{"formula": "CuSrAs", "sg": "P63/mmc, No. 194", "xc": "r2SCAN", "single-axis rms displacement u_rms (Sr, 298 K) [Å]": 0.091, "single-axis rms displacement u_rms (Cu, 298 K) [Å]": 0.096, "single-axis rms displacement u_rms (As, 298 K) [Å]": 0.085}
{"formula": "B1 barium sulfide", "xc": "r2SCAN+rVV10", "single-axis rms displacement u_rms (Ba, 298 K) [Å]": 0.099, "single-axis rms displacement u_rms (S, 298 K) [Å]": 0.105}
{"formula": "Ag2MnB2O6", "sg": "R-3, No. 148", "xc": "r2SCAN+U", "single-axis rms displacement u_rms (Ag, 298 K) [Å]": 0.106, "single-axis rms displacement u_rms (Mn, 298 K) [Å]": 0.065, "single-axis rms displacement u_rms (B, 298 K) [Å]": 0.075, "single-axis rms displacement u_rms (O, 298 K) [Å]": 0.087}
{"formula": "In2Ag2GeS6", "sg": "Cc, No. 9", "xc": "r2SCAN", "single-axis rms displacement u_rms (Ag, 298 K) [Å]": 0.183, "single-axis rms displacement u_rms (In, 298 K) [Å]": 0.122, "single-axis rms displacement u_rms (Ge, 298 K) [Å]": 0.102, "single-axis rms displacement u_rms (S, 298 K) [Å]": 0.125}
{"formula": "anti-bixbyite zinc nitride", "xc": "r2SCAN", "single-axis rms displacement u_rms (Zn, 298 K) [Å]": 0.088, "single-axis rms displacement u_rms (N, 298 K) [Å]": 0.077}
{"formula": "BiMgO2F", "sg": "P4mm", "xc": "r2SCAN+rVV10", "single-axis rms displacement u_rms (Bi, 298 K) [Å]": 0.082, "single-axis rms displacement u_rms (Mg, 298 K) [Å]": 0.084, "single-axis rms displacement u_rms (O, 298 K) [Å]": 0.090, "single-axis rms displacement u_rms (F, 298 K) [Å]": 0.135}
{"formula": "rhombohedral bismuth telluride", "sg": "R-3m, No. 166", "xc": "r2SCAN+rVV10", "single-axis rms displacement u_rms (Bi, 298 K) [Å]": 0.119, "single-axis rms displacement u_rms (Te, 298 K) [Å]": 0.108}
{"formula": "In2TeO6 (indium tellurate)", "sg": "P321, No. 150", "xc": "r2SCAN", "single-axis rms displacement u_rms (In, 298 K) [Å]": 0.065, "single-axis rms displacement u_rms (Te, 298 K) [Å]": 0.056, "single-axis rms displacement u_rms (O, 298 K) [Å]": 0.079}
{"formula": "Cs2UBr6 (cesium hexabromouranate(IV))", "sg": "Fm-3m, No. 225", "xc": "r2SCAN+U", "single-axis rms displacement u_rms (Cs, 298 K) [Å]": 0.218, "single-axis rms displacement u_rms (U, 298 K) [Å]": 0.156, "single-axis rms displacement u_rms (Br, 298 K) [Å]": 0.218}
{"formula": "CuCaSrO3", "sg": "C2/m, No. 12", "xc": "r2SCAN", "single-axis rms displacement u_rms (Sr, 298 K) [Å]": 0.072, "single-axis rms displacement u_rms (Ca, 298 K) [Å]": 0.077, "single-axis rms displacement u_rms (Cu, 298 K) [Å]": 0.068, "single-axis rms displacement u_rms (O, 298 K) [Å]": 0.083}
{"formula": "monazite-type yttrium phosphate", "xc": "r2SCAN", "single-axis rms displacement u_rms (Y, 298 K) [Å]": 0.069, "single-axis rms displacement u_rms (P, 298 K) [Å]": 0.062, "single-axis rms displacement u_rms (O, 298 K) [Å]": 0.085}
{"formula": "Sr2CuWO6 (strontium copper tungstate)", "sg": "I4/m, No. 87", "xc": "r2SCAN", "single-axis rms displacement u_rms (Sr, 298 K) [Å]": 0.091, "single-axis rms displacement u_rms (Cu, 298 K) [Å]": 0.074, "single-axis rms displacement u_rms (W, 298 K) [Å]": 0.062, "single-axis rms displacement u_rms (O, 298 K) [Å]": 0.099}
{"formula": "CrCuTeO6", "sg": "P42nm, No. 102", "xc": "r2SCAN", "single-axis rms displacement u_rms (Cu, 298 K) [Å]": 0.061, "single-axis rms displacement u_rms (Cr, 298 K) [Å]": 0.058, "single-axis rms displacement u_rms (Te, 298 K) [Å]": 0.052, "single-axis rms displacement u_rms (O, 298 K) [Å]": 0.079}
{"formula": "Pu3BiNa4S8", "sg": "R-3m, No. 166", "xc": "r2SCAN", "single-axis rms displacement u_rms (Na, 298 K) [Å]": 0.140, "single-axis rms displacement u_rms (Bi, 298 K) [Å]": 0.098, "single-axis rms displacement u_rms (Pu, 298 K) [Å]": 0.089, "single-axis rms displacement u_rms (S, 298 K) [Å]": 0.100}
{"formula": "PuAg3Li2O6", "sg": "C2/m, No. 12", "xc": "r2SCAN", "single-axis rms displacement u_rms (Li, 298 K) [Å]": 0.133, "single-axis rms displacement u_rms (Ag, 298 K) [Å]": 0.115, "single-axis rms displacement u_rms (Pu, 298 K) [Å]": 0.084, "single-axis rms displacement u_rms (O, 298 K) [Å]": 0.107}
{"formula": "Sn7Ti3O20", "sg": "Cmmm, No. 65", "xc": "r2SCAN", "single-axis rms displacement u_rms (Ti, 298 K) [Å]": 0.064, "single-axis rms displacement u_rms (Sn, 298 K) [Å]": 0.056, "single-axis rms displacement u_rms (O, 298 K) [Å]": 0.073}
{"formula": "RhBO3", "sg": "R-3c", "xc": "r2SCAN", "single-axis rms displacement u_rms (Rh, 298 K) [Å]": 0.045, "single-axis rms displacement u_rms (B, 298 K) [Å]": 0.060, "single-axis rms displacement u_rms (O, 298 K) [Å]": 0.065}
{"formula": "NiCu2F5", "sg": "Cmcm, No. 63", "xc": "r2SCAN+U", "single-axis rms displacement u_rms (Cu, 298 K) [Å]": 0.120, "single-axis rms displacement u_rms (Ni, 298 K) [Å]": 0.102, "single-axis rms displacement u_rms (F, 298 K) [Å]": 0.137}
{"formula": "CaB6 (calcium hexaboride)", "sg": "Pm-3m, No. 221", "xc": "r2SCAN", "single-axis rms displacement u_rms (Ca, 298 K) [Å]": 0.113, "single-axis rms displacement u_rms (B, 298 K) [Å]": 0.067}
{"formula": "HfNi5", "sg": "F-43m", "xc": "r2SCAN", "single-axis rms displacement u_rms (Hf, 298 K) [Å]": 0.064, "single-axis rms displacement u_rms (Ni, 298 K) [Å]": 0.075}
{"formula": "AuRbCsSb", "sg": "P21/m, No. 11", "xc": "r2SCAN+rVV10", "single-axis rms displacement u_rms (Cs, 298 K) [Å]": 0.195, "single-axis rms displacement u_rms (Rb, 298 K) [Å]": 0.180, "single-axis rms displacement u_rms (Au, 298 K) [Å]": 0.173, "single-axis rms displacement u_rms (Sb, 298 K) [Å]": 0.167}
{"formula": "K2PtH4", "sg": "P42/mnm", "xc": "r2SCAN", "single-axis rms displacement u_rms (K, 298 K) [Å]": 0.160, "single-axis rms displacement u_rms (Pt, 298 K) [Å]": 0.134, "single-axis rms displacement u_rms (H, 298 K) [Å]": 0.206}
{"formula": "wurtsalt ZnZrN2", "sg": "P3m1", "xc": "r2SCAN", "single-axis rms displacement u_rms (Zn, 298 K) [Å]": 0.084, "single-axis rms displacement u_rms (Zr, 298 K) [Å]": 0.064, "single-axis rms displacement u_rms (N, 298 K) [Å]": 0.066}
{"formula": "Cu9Mg2Y", "sg": "P63/mmc, No. 194", "xc": "r2SCAN", "single-axis rms displacement u_rms (Y, 298 K) [Å]": 0.092, "single-axis rms displacement u_rms (Mg, 298 K) [Å]": 0.097, "single-axis rms displacement u_rms (Cu, 298 K) [Å]": 0.087}
{"formula": "Nb2Se", "sg": "C2/m, No. 12", "xc": "r2SCAN", "single-axis rms displacement u_rms (Nb, 298 K) [Å]": 0.066, "single-axis rms displacement u_rms (Se, 298 K) [Å]": 0.072}
{"formula": "Bi4Ni4Ti3", "sg": "I-42m, No. 121", "xc": "r2SCAN", "single-axis rms displacement u_rms (Ti, 298 K) [Å]": 0.073, "single-axis rms displacement u_rms (Ni, 298 K) [Å]": 0.076, "single-axis rms displacement u_rms (Bi, 298 K) [Å]": 0.074}
{"formula": "BaLa2IrO6(O2)", "sg": "P2/m", "xc": "r2SCAN", "single-axis rms displacement u_rms (Ba, 298 K) [Å]": 0.091, "single-axis rms displacement u_rms (La, 298 K) [Å]": 0.075, "single-axis rms displacement u_rms (Ir, 298 K) [Å]": 0.064, "single-axis rms displacement u_rms (O, 298 K) [Å]": 0.089}
{"formula": "Ga2Y", "sg": "P6/mmm, No. 191", "xc": "r2SCAN", "single-axis rms displacement u_rms (Y, 298 K) [Å]": 0.081, "single-axis rms displacement u_rms (Ga, 298 K) [Å]": 0.100}
{"formula": "2H-gallium(II) sulfide", "xc": "r2SCAN+rVV10", "single-axis rms displacement u_rms (Ga, 298 K) [Å]": 0.100, "single-axis rms displacement u_rms (S, 298 K) [Å]": 0.098}
{"formula": "TiBO3", "sg": "C2/c", "xc": "r2SCAN+U", "single-axis rms displacement u_rms (Ti, 298 K) [Å]": 0.061, "single-axis rms displacement u_rms (B, 298 K) [Å]": 0.067, "single-axis rms displacement u_rms (O, 298 K) [Å]": 0.074}
{"formula": "Ba3B6O13H2", "sg": "Pc, No. 7", "xc": "r2SCAN", "single-axis rms displacement u_rms (Ba, 298 K) [Å]": 0.093, "single-axis rms displacement u_rms (H, 298 K) [Å]": 0.149, "single-axis rms displacement u_rms (B, 298 K) [Å]": 0.082, "single-axis rms displacement u_rms (O, 298 K) [Å]": 0.099}
{"formula": "hcp aluminum", "xc": "r2SCAN", "single-axis rms displacement u_rms (Al, 298 K) [Å]": 0.097}